We ran PBEsol+SOC on a substitutional P impurity at the O site in cubic BaZrO3 (Pm-3m) (substituted fraction x = 1/24) and found that its net spin moment of the cell is 0.999 μB, its largest spin moment on one atom is 0.301 μB and its largest orbital moment on one atom, in size is 0.001 μB.

When a neutral Al vacancy in ScAlN2 (Pmc21) (32-atom cell) is calculated with AK13, the net spin moment of the cell is 1 μB and the largest spin moment on one atom is 0.327 μB.

When a substitutional Fe impurity at the Ni site in cubic YNi4In (F-43m) (substituted fraction x = 1/16) is calculated with HSE06 (remark: doubtful), the net spin moment of the cell is 10.55 μB.

When a neutral Li-on-Si antisite defect in cubic LiScNiSi (F-43m) (32-site supercell) is calculated with vdW-DF2 (remark: doubtful: the moment doesn't fit the electron count, so bands are partly filled on this k-mesh), the net spin moment of the cell is 0.881 μB and the largest spin moment on one atom is 0.080 μB.

We ran r2SCAN on a neutral Ge vacancy (site 1 of 2) in monoclinic ZrTiGe4O12 (C2) (36-site supercell) and found that its net spin moment of the cell is 2 μB and its largest spin moment on one atom is 0.545 μB.

We ran HLE17 on a substitutional Se impurity at the Cl site (6-fold site) in tetragonal Cs2InCl5 (P4/mmm) (substituted fraction x = 1/20) and found that its net spin moment of the cell is 1 μB and its largest spin moment on one atom is 0.557 μB.

We ran rev-vdW-DF2 on a substitutional Bi impurity at the Hf site in orthorhombic Ca2HfO4 (Pbam) (substituted fraction x = 1/4) (remark: doubtful) and found that its net spin moment of the cell is 0.497 μB and its largest spin moment on one atom is 0.085 μB.

We ran r2SCAN+D3(BJ) on a neutral Mg vacancy in orthorhombic CsMgAgS2 (Cmme) (30-site supercell) (remark: doubtful: the moment doesn't fit the electron count, so bands are partly filled on this k-mesh) and found that its net spin moment of the cell is 1.667 μB and its largest spin moment on one atom is 0.273 μB.

We ran SCAN+rVV10 on W substituting for Fe in epsilon-FeSi (P213) (1 in 16) (remark: doubtful: the moment doesn't fit the electron count, so bands are partly filled on this k-mesh) and found that its net spin moment of the cell is 15.13 μB and its largest spin moment on one atom is 1.291 μB.

When a substitutional As impurity at the Se site in a sheet of HgTeSe2 (substituted fraction x = 1/24) is calculated with r2SCAN, the net spin moment of the cell is 1 μB and the largest spin moment on one atom is 0.102 μB.

When Sr substituting for Cs (5-fold site) in Cs3MnO3 (P1) (1 in 12) is calculated with r2SCAN, the net spin moment of the cell is 1 μB and the largest spin moment on one atom is 3.231 μB.

We ran PBEsol on a neutral Sc vacancy in monoclinic Y2Sc2In3N7 (C2/m) (42-site supercell) (remark: doubtful: the moment doesn't fit the electron count, so bands are partly filled on this k-mesh) and found that its net spin moment of the cell is 1.387 μB and its largest spin moment on one atom is 0.194 μB.

When a neutral S vacancy (site 4 of 6) in trigonal Mo2SnS6 (P3m1) (36-site supercell) is calculated with rVV10 (remark: doubtful), the net spin moment of the cell is 0.111 μB and the largest spin moment on one atom is 0.033 μB.

When a neutral Mn-on-Zn antisite defect in tetragonal MnAgZn (P4/nmm) (24-site supercell) is calculated with HISS (remark: doubtful), the net spin moment of the cell is 33.73 μB.

We ran PBEsol+U on a neutral Ni vacancy (site 2 of 2) in triclinic LiNiSO4F (P-1) (32-site supercell) and found that its net spin moment of the cell is 4 μB and its largest spin moment on one atom is 2.031 μB.

We ran vdW-DF-C09 on a neutral In vacancy (site 5 of 6) in monoclinic In6AlP4As3 (Cm) (42-site supercell) (remark: doubtful) and found that its net spin moment of the cell is 0.949 μB.

When a substitutional Si impurity at the Sb site in orthorhombic K4Cu2SbBi (Amm2) (substituted fraction x = 1/4) is calculated with DD-RSH-CAM, the net spin moment of the cell is 1 μB and the largest spin moment on one atom is 0.188 μB.

When a neutral Nb-on-I antisite defect in trigonal NbVI6 (P-31m) (24-site supercell) is calculated with r2SCAN+D3(BJ), the net spin moment of the cell is 5.997 μB and the largest spin moment on one atom is 2.647 μB.

We ran PBEsol on a neutral La vacancy in La2NiGeO6 (C2/m) (30-atom cell) (remark: not the ground state) and found that its net spin moment of the cell is 3 μB and its largest spin moment on one atom is 0.816 μB.

When a neutral Al vacancy in AlBP2 (Pmn21) (32-atom cell) is calculated with PBEsol, the net spin moment of the cell is 0.926 μB and the largest spin moment on one atom is 0.194 μB.

We ran PBEsol on a neutral Pd-on-vanadium antisite defect in tetragonal MgV2Pd9 (P4/mmm) (48-site supercell) (remark: doubtful) and found that its net spin moment of the cell is 0.000 μB.

We ran r2SCAN on a neutral Li interstitial in orthorhombic Sc2CrSbO8 (Cmmm) (24-site supercell) and found that its net spin moment of the cell is 3 μB and its largest spin moment on one atom is 1.429 μB.

When a substitutional P impurity at the O site (site 2 of 3) in monoclinic BaSrPtO3 (C2/m) (substituted fraction x = 1/18) is calculated with PBEsol, the net spin moment of the cell is 1 μB and the largest spin moment on one atom is 0.261 μB.

We ran r2SCAN on a substitutional Re impurity at the vanadium site in cubic HfV2O7 (Pa-3) (substituted fraction x = 1/8) and found that its net spin moment of the cell is 2 μB and its largest spin moment on one atom is 0.600 μB.